Compound	Symmetry	System	Theory	Remark	Result
α-quartz O₂Si	-	Liᵢ–Mg_Si complex, ground-state structure at each charge state q	DD-r²SCAN	the spin is unsure; not checked against measurements	relaxation volume (charge +1, Fermi level at the valence band top) 19.5 Å³; relaxation volume (charge +1, Fermi level at the conduction band bottom) 40.1 Å³
tetragonal HfO₄Si	I4₁/amd	P_Si–Al_Si complex, ground-state structure at each charge state q	DFT-HSE06	not checked against measurements	relaxation volume (charge 0) 2.9 Å³; slope of the formation energy with tensile biaxial strain in the (001) plane (charge 0) -33 meV/%; slope of the formation energy with tensile strain under uniaxial stress along [100] (charge 0) -16 meV/%
2H-AlN	-	Ge_Al–Ca_Al complex, ground-state structure at each charge state q	DD-r²SCAN	not checked against measurements	relaxation volume (charge 0) 12.6 Å³; slope of the formation energy with tensile biaxial strain in the (001) plane (charge 0) -300 meV/%; slope of the formation energy with tensile strain under uniaxial stress along [100] (charge 0, minimum over orientations) -118 meV/%; slope of the formation energy with tensile strain under uniaxial stress along [100] (charge 0, maximum over orientations) -101 meV/%
ZrSiO4	I41/amd	F on O's site next to N on O's site, in its lowest form at each charge	DD-r²SCAN	not checked against measurements	relaxation volume (charge 0) 3.1 Å³; slope of the formation energy with tensile biaxial strain in the (001) plane (charge 0) -52 meV/%; slope of the formation energy with tensile strain under uniaxial stress along [100] (charge 0, minimum over orientations) -50 meV/%; slope of the formation energy with tensile strain under uniaxial stress along [100] (charge 0, maximum over orientations) 0 meV/%
4H-SiC	P63mc	Ga on Si's site next to Sc on Si's site, in its lowest form at each charge	DFT-HSE06	not checked against measurements	relaxation volume (charge -1, Fermi level at the valence band top) 13.5 Å³; relaxation volume (charge -1, Fermi level at the conduction band bottom) 13.2 Å³; slope of the formation energy with tensile biaxial strain in the (001) plane (charge -1, Fermi level at the valence band top) -396 meV/%; slope of the formation energy with tensile strain under uniaxial stress along [100] (charge -1, Fermi level at the valence band top, minimum over orientations) -163 meV/%; slope of the formation energy with tensile strain under uniaxial stress along [100] (charge -1, Fermi level at the valence band top, maximum over orientations) -153 meV/%
α-Al₂O₃	R3̄c	Si_Al–Ge_Al complex, ground-state structure at each charge state q	DFT-HSE06	not checked against measurements	relaxation volume (charge 0) 8.5 Å³; slope of the formation energy with tensile biaxial strain in the (001) plane (charge 0) -263 meV/%; slope of the formation energy with tensile strain under uniaxial stress along [100] (charge 0) -92 meV/%
hexagonal AlCTi₂	P6₃/mmc	P bound to the Ti vacancy, 5 Ti and 7 Al around P, with one Al hop giving V_Al + Al_Ti	DFT-r2SCAN	rough, from a coarse k-mesh	relaxation volume -7.4 Å³
diamond cubic Si	Fd3̄m	Liᵢ–Au_Si complex, ground-state structure at each charge state q	DD-r²SCAN	the spin is unsure	relaxation volume (charge +1, Fermi level at the valence band top) 9.6 Å³; relaxation volume (charge +1, Fermi level at the conduction band bottom) 6.9 Å³; slope of the formation energy with tensile biaxial strain in the (001) plane (charge +1, Fermi level at the valence band top) -75 meV/%; slope of the formation energy with tensile strain under uniaxial stress along [110] (charge +1, Fermi level at the valence band top, minimum over orientations) -37 meV/%; slope of the formation energy with tensile strain under uniaxial stress along [110] (charge +1, Fermi level at the valence band top, maximum over orientations) -33 meV/%
cubic AsB	-	vanadium substitutional on B, ground-state structure at each charge state q	DD-r²SCAN	not checked against measurements	relaxation volume (charge -1, Fermi level at the valence band top) 12.3 Å³; relaxation volume (charge -1, Fermi level at the conduction band bottom) 13.3 Å³; slope of the formation energy with tensile biaxial strain in the (001) plane (charge -1, Fermi level at the valence band top) -171 meV/%; slope of the formation energy with tensile strain under uniaxial stress along [110] (charge -1, Fermi level at the valence band top, minimum over orientations) -86 meV/%; slope of the formation energy with tensile strain under uniaxial stress along [110] (charge -1, Fermi level at the valence band top, maximum over orientations) -82 meV/%
wurtzite GaN	-	O_N–Cd_Ga complex, ground-state structure at each charge state q	DFT-HSE06	not checked against measurements	relaxation volume (charge 0) 8.0 Å³; slope of the formation energy with tensile biaxial strain in the (001) plane (charge 0) -157 meV/%; slope of the formation energy with tensile strain under uniaxial stress along [100] (charge 0, minimum over orientations) -54 meV/%; slope of the formation energy with tensile strain under uniaxial stress along [100] (charge 0, maximum over orientations) -52 meV/%
cubic InP	F4̄3m	V_P–N_P complex, in the lowest-energy configuration along its migration path	DFT-HSE06	a rival form or path lies close; the same calculation in r2SCAN missed its lab check	relaxation volume (charge -1, Fermi level at the valence band top) -48.0 Å³; relaxation volume (charge -1, Fermi level at the conduction band bottom) -62.1 Å³
rutile O₂Sn	P4₂/mnm	Zr_Sn, ground-state structure at each charge state q	DFT-HSE06	not checked against measurements	relaxation volume (charge 0) 2.5 Å³; slope of the formation energy with tensile biaxial strain in the (001) plane (charge 0) -33 meV/%; slope of the formation energy with tensile strain under uniaxial stress along [100] (charge 0) -7 meV/%
diamond-cubic Ge	Fd-3m	Al on Ge's site next to interstitial O, in its lowest form at each charge	DFT-HSE06	-	relaxation volume (charge -1, Fermi level at the valence band top) 16.3 Å³; relaxation volume (charge -1, Fermi level at the conduction band bottom) 8.1 Å³; slope of the formation energy with tensile biaxial strain in the (001) plane (charge -1, Fermi level at the valence band top, minimum over orientations) -97 meV/%; slope of the formation energy with tensile biaxial strain in the (001) plane (charge -1, Fermi level at the valence band top, maximum over orientations) -95 meV/%; slope of the formation energy with tensile strain under uniaxial stress along [110] (charge -1, Fermi level at the valence band top, minimum over orientations) -82 meV/%; slope of the formation energy with tensile strain under uniaxial stress along [110] (charge -1, Fermi level at the valence band top, maximum over orientations) -13 meV/%
WC-type NTa	-	V_Ta–Sn_Ta complex, in the lowest-energy configuration along its migration path	DFT-PBEsol	a rival form or path lies close; not checked against measurements	relaxation volume 1.6 Å³
cubic BN	F4̄3m	Agᵢ, in the lowest-energy configuration along its migration path	DFT-PBEsol	not checked against measurements	relaxation volume (charge +1, Fermi level at the valence band top) 21.2 Å³; relaxation volume (charge +1, Fermi level at the conduction band bottom) 21.6 Å³
hexagonal MoP	P6̄m2	Cᵢ, lowest-energy site, C coordinated by 3 Mo and 6 P	DFT-r2SCAN	rough, from a coarse k-mesh	relaxation volume 8.4 Å³
cubic Al₃Lu	Pm3̄m	V_Lu–Cᵢ complex	DFT-r2SCAN	-	relaxation volume (216-site supercell) -3.6 Å³; distance from the defect atom to the nearest Al atom 1.99 Å; distance from the C defect atom to the center of the vacant site 1.92 Å; Bader charge of the C defect atom -3.20 e
sphalerite SeZn	-	V_Zn–V_Zn complex, ground-state structure at each charge state q	DD-r²SCAN	not checked against measurements	relaxation volume (charge -2, Fermi level at the valence band top) -14.0 Å³; relaxation volume (charge -2, Fermi level at the conduction band bottom) -36.4 Å³; slope of the formation energy with tensile biaxial strain in the (001) plane (charge -2, Fermi level at the valence band top, minimum over orientations) 16 meV/%; slope of the formation energy with tensile biaxial strain in the (001) plane (charge -2, Fermi level at the valence band top, maximum over orientations) 112 meV/%; slope of the formation energy with tensile strain under uniaxial stress along [110] (charge -2, Fermi level at the valence band top, minimum over orientations) 3 meV/%; slope of the formation energy with tensile strain under uniaxial stress along [110] (charge -2, Fermi level at the valence band top, maximum over orientations) 90 meV/%
PdSi	Pnma	rearranged defect that replaces one Si with N	DFT-r2SCAN	may depend on the cell's size	relaxation volume (192-site supercell) -0.3 Å³; distance from the defect atom to the nearest Si atom 1.80 Å; Bader charge of the N defect atom -2.48 e
fluorite CaF₂	-	Y_Ca–Na_Ca complex, ground-state structure at each charge state q	DFT-HSE06	not checked against measurements	relaxation volume (charge 0) 0.7 Å³; slope of the formation energy with tensile biaxial strain in the (001) plane (charge 0, minimum over orientations) -8 meV/%; slope of the formation energy with tensile biaxial strain in the (001) plane (charge 0, maximum over orientations) -4 meV/%; slope of the formation energy with tensile strain under uniaxial stress along [110] (charge 0, minimum over orientations) -5 meV/%; slope of the formation energy with tensile strain under uniaxial stress along [110] (charge 0, maximum over orientations) 1 meV/%
Cu2O	Pn-3m	Na on Cu's site next to Zn on Cu's site, in its lowest form at each charge	DFT-HSE06	not checked against measurements	relaxation volume (charge 0) 9.3 Å³
trigonal CTa₂	P3̄m1	diffusion of interstitial B, highest-energy transition state of 3D migration, B with 6 Ta and 1 C neighbors, host C off-site	DFT-r2SCAN	rough, from a coarse k-mesh	relaxation volume 10.1 Å³
sinoite (N₂OSi₂)	-	F_O–Al_Si complex, ground-state structure at each charge state q	DFT-HSE06	the pair may not be bound; not checked against measurements	relaxation volume (charge -2, Fermi level at the valence band top) 7.3 Å³; relaxation volume (charge -2, Fermi level at the conduction band bottom) -11.2 Å³; slope of the formation energy with tensile biaxial strain in the (001) plane (charge -2, Fermi level at the valence band top) -68 meV/%; slope of the formation energy with tensile strain under uniaxial stress along [100] (charge -2, Fermi level at the valence band top) -26 meV/%
sphalerite (SZn)	-	V_S–Ag_Zn complex, ground-state structure at each charge state q	DFT-r2SCAN	not checked against measurements	relaxation volume (charge +1, Fermi level at the valence band top) 21.1 Å³; relaxation volume (charge +1, Fermi level at the conduction band bottom) 30.5 Å³; slope of the formation energy with tensile biaxial strain in the (001) plane (charge +1, Fermi level at the valence band top) -83 meV/%; slope of the formation energy with tensile strain under uniaxial stress along [110] (charge +1, Fermi level at the valence band top, minimum over orientations) -58 meV/%; slope of the formation energy with tensile strain under uniaxial stress along [110] (charge +1, Fermi level at the valence band top, maximum over orientations) -28 meV/%